Ca$_3$MgSe$_4$ [Imm2, #44]; LDA (remark: doubtful: the cell and its end members may not have kept one structure); mixing enthalpy with respect to P63mc MgSe and P63mc CaSe: 29.93 meV/atom